* InGaNSb [P3m1], at 12 GPa: DFT-PBEsol density of states within about 0.2 eV of the Fermi energy 0.270 states/eV per atom
* Al₄In₂P₅Sb [P3m1], +1% biaxial strain in the (10-10) plane: hybrid DFT (HSE06) theoretical smallest valence-to-conduction band gap at the same k-point 1.163 eV, strain energy E_s 2.200 meV per atom, average in-plane normal stress (+ tensile, − compressive) 1.493 GPa
* PtS₈Sn₂Ta [P2/m]: DFT (LDA) (remark: doubtful: it includes the strain energy of another functional's geometry) ΔH_f -0.72 eV/atom
* BiCl₆CoRb [P312], no spin: DFT (LDA) (remark: doubtful: it includes the strain energy of another functional's geometry) energy relative to the ferromagnetically initialized state 344.6 meV per Co atom
* HfO₂ [P4₂/nmc], -0.8% uniaxial strain along [110]: HSE06+BSE n(589 nm) with excitonic effects 2.299 [experiment: unstrained HfO2 (phase not stated): refractive index 1.95 (infrared)]
* Cr₂O₅Sr₂ [Pmmm], spins ferromagnetic: optB86b-vdW (remark: doubtful) density of states within about 0.2 eV of the Fermi energy 0.624 states/eV per atom, spin polarisation of the electronic states near the Fermi level 87.63 %, highest spin magnetic moment among all atomic sites 2.269 μB
* CsNa2P [Fm-3m]: PBEsol+D3 atomic volume 26.3 Å3/atom
* CaO2 [Fm-3m]: DFT (r2SCAN) atomic volume 13.7 Å3/atom
* As₄C₂ClFLa₂ [Pm]: r2SCANh theoretical bandgap energy 0.83 eV
* ordered GaTeCl₀.₅Br₀.₅ [P1̄], P-1 order with 50% unlike pairs: r2SCAN+D3(BJ) electron effective mass m* 0.34 m_e
* Fe₂Mn₃Ni₂Rh [R3m]: DFT (r2SCAN) (remark: doubtful) ΔH_f 0.06 eV/atom
* ordered Cu₂Sn₀.₅Si₀.₅S₃ [Cm]: DFT (r2SCAN) atomic volume 18.7 Å3/atom
* Pd₇Ta₆ [R3̄m]: DFT-PBEsol stiffness matrix element C33 397.9 GPa, stiffness matrix element C44 50.56 GPa, ν_VRH 0.341, isotropic aggregate V_P 4.809 km s⁻¹, v_t (polycrystal) 2.364 km s⁻¹, Debye temperature from elastic wave velocities 313.9 K
* Ra4SrTe5 [R-3m], on the lattice of Ba4SrTe5: DFT-PBEsol electron effective mass m* 0.35 m_e
* BiSc₅Te₄ [Immm]: PET-MAD-S 1.6 (machine-learned potential) Voigt–Reuss–Hill shear modulus 32.55 GPa, Hill Young's modulus E_H 83.49 GPa, ν_VRH 0.282, isotropic aggregate V_P 4.200 km s⁻¹, v_t (polycrystal) 2.312 km s⁻¹, Debye temperature from elastic wave velocities 259.8 K
* TaAs [I41md], -1% uniaxial strain along [100]: hybrid DFT (HSE06) strain energy E_s 1.298 meV per atom, stress along the uniaxial loading direction (positive for tension) -2.415 GPa